unsupported 5-cation-layer ZrO<sub>2</sub> (111) slab cleaved from the cubic Fm-3m phase, with 2 H2O taken up on each face per 45 Å² cell by r2SCAN+rVV10 (remark: not checked against measurements; the film left that phase as it relaxed, and what it became depends on the search) => ⟨M–O⟩ bond length of 3-coordinated surface O atoms 2.14 Å, average net atomic charge (Bader) of surface oxygen with 3 cation neighbors -1.33 e, ⟨M–O⟩ bond length of 4-coordinated surface O atoms 2.26 Å, average net atomic charge (Bader) of surface oxygen with 4 cation neighbors -1.35 e, average metal–OH bond length of surface μ_1-OH 2.01 Å, net Bader charge averaged over surface OH units each bonded to 1 metal ion -0.65 e